## gas-phase dissociative electron attachment e⁻ + ZnMeCl → ZnCl + CH3⁻
PBE0-D3(BJ)//ωB97X-D3(BJ) results
remark: not checked against measurements
Eth (thermochemical, 0 K): 3.17 eV

## gas-phase dissociative electron attachment e⁻ + Al(SiMe3)Cl → AlCl⁻ + SiMe3
r2SCAN-D4//ωB97X-D3(BJ) results
remark: not checked against measurements
Eth (thermochemical, 0 K): 0.91 eV

## the gas-phase dissociative ionization e⁻ + IrO2Br2 → IrO2Br + Br⁺ + 2 e⁻
CCSD(T)//ωB97X-D3(BJ) results
remark: not checked against measurements; some of this molecule's thresholds have a large triples correction
Eth (thermochemical, 0 K): 12.37 eV

## gas-phase dissociative electron attachment e⁻ + InCl(NMe2)2 → In(NMe2)2⁻ + Cl
PBE0-D3(BJ)//ωB97X-D3(BJ) results
remark: not checked against measurements
Eth (thermochemical, 0 K): 2.01 eV

## gas-phase ion-pair formation e⁻ + SiMeF → SiMe⁺ + F⁻ + e⁻
PBE0-D3(BJ)//ωB97X-D3(BJ) results
remark: not checked against measurements
Eth (thermochemical, 0 K): 9.98 eV

## the gas-phase dissociative electron attachment e⁻ + TiCl3(OtBu) → TiCl3 + OtBu⁻
PBE0-D3(BJ)//ωB97X-D3(BJ) results
remark: not checked against measurements
Eth (thermochemical, 0 K): 2.43 eV

## gas-phase dissociative ionization e⁻ + IrCp(N2) → IrCp + N2⁺ + 2 e⁻
B2GP-PLYP-D3(BJ)//ωB97X-D3(BJ) results
remark: not checked against measurements
Eth (thermochemical, 0 K): 17.20 eV

## gas-phase dissociative ionization e⁻ + TiCl3(StBu) → TiCl2(StBu) + Cl⁺ + 2 e⁻
r2SCAN-D4//ωB97X-D3(BJ) results
remark: not checked against measurements
Eth (thermochemical, 0 K): 17.31 eV

## gas-phase ion-pair formation e⁻ + InMe2(SMe) → InMe(SMe)⁺ + CH3⁻ + e⁻
PBE0-D3(BJ)//ωB97X-D3(BJ) results
remark: not checked against measurements
Eth (thermochemical, 0 K): 8.95 eV

## gas-phase dissociative ionization e⁻ + FeCp(OH) → Fe(OH) + Cp⁺ + 2 e⁻
B2GP-PLYP-D3(BJ)//ωB97X-D3(BJ) results
remark: not checked against measurements; a ground state's spin is unsure
Eth (thermochemical, 0 K): 11.79 eV

## dissociative ionization of gaseous Hf(NH2)4 by electron impact to give Hf(NH2)3 + NH2⁺ + 2 e⁻
ωB97M-V//ωB97X-D3(BJ) results
remark: not checked against measurements
Eth (thermochemical, 0 K): 15.73 eV

## the gas-phase dissociative electron attachment e⁻ + TaH2Cl → TaH2⁻ + Cl
ωB97M-V//ωB97X-D3(BJ) results
remark: not checked against measurements; a ground state's spin is unsure
Eth (thermochemical, 0 K): 4.36 eV

## dissociative electron attachment to gas-phase FeF(CO) yielding F⁻ and Fe(CO)
CCSD(T)//ωB97X-D3(BJ) results
remark: not checked against measurements; a ground state's spin is unsure
Eth (thermochemical, 0 K): 2.49 eV

## gas-phase ion-pair formation e⁻ + InBr3(thf) → InBr2(thf)⁺ + Br⁻ + e⁻, thf: tetrahydrofuran
ωB97M-V//ωB97X-D3(BJ) results
remark: not checked against measurements
Eth (thermochemical, 0 K): 6.74 eV

## the gas-phase dissociative ionization e⁻ + MoO2Cl → MoOCl⁺ + O + 2 e⁻
ωB97M-V//ωB97X-D3(BJ) results
remark: not checked against measurements; unsure, as CCSD(T) disagrees
Eth (thermochemical, 0 K): 14.31 eV

## gas-phase ion-pair formation e⁻ + MnMe(CO)3 → MnMe(CO)2⁻ + CO⁺ + e⁻
r2SCAN-D4//ωB97X-D3(BJ) results
remark: not checked against measurements; the double hybrid and the other functionals disagree; a ground state's spin is unsure
Eth (thermochemical, 0 K): 13.89 eV

## the gas-phase dissociative ionization e⁻ + ZnMe(Me-amd) → ZnMe + Me-amd⁺ (rearranged) + 2 e⁻, Me-amd: N,N'-dimethylacetamidinato
ωB97M-V//ωB97X-D3(BJ) results
remark: not checked against measurements
Eth (thermochemical, 0 K): 11.84 eV

## ionizing collision of an electron with a free WClBr2 molecule producing WClBr + Br⁺ + 2e
r2SCAN-D4//ωB97X-D3(BJ) results
remark: not checked against measurements; a ground state's spin is unsure
Eth (thermochemical, 0 K): 15.71 eV

## the gas-phase dissociative electron attachment e⁻ + SbOBr2 → SbBr2 + O⁻
PBE0-D3(BJ)//ωB97X-D3(BJ) results
remark: not checked against measurements
Eth (thermochemical, 0 K): 1.53 eV

## ionizing collision of an electron with a free CF3OO molecule producing CF3O + O⁺ + 2e, parent molecule: trifluoromethylperoxyl radical
CCSD(T)//ωB97X-D3(BJ) results
remark: not checked against measurements
Eth (thermochemical, 0 K): 16.04 eV

## Si⁺ + OH + 2e⁻ product channel in the electron ionization of gas-phase Si(OH)
PBE0-D3(BJ)//ωB97X-D3(BJ) results
remark: not checked against measurements
Eth (thermochemical, 0 K): 13.15 eV

## the gas-phase dissociative ionization e⁻ + BMeI → BI + CH3⁺ + 2 e⁻
PBE0-D3(BJ)//ωB97X-D3(BJ) results
remark: not checked against measurements
Eth (thermochemical, 0 K): 13.24 eV

## gas-phase dissociative ionization e⁻ + Si(allyl)F3 → Si(allyl)F2⁺ + F + 2 e⁻
PBE0-D3(BJ)//ωB97X-D3(BJ) results
remark: not checked against measurements
Eth (thermochemical, 0 K): 13.96 eV

## gas-phase dissociative ionization e⁻ + GeMe3(iPr) → GeMe3 + iPr⁺ + 2 e⁻
B2GP-PLYP-D3(BJ)//ωB97X-D3(BJ) results
remark: not checked against measurements
Eth (thermochemical, 0 K): 10.48 eV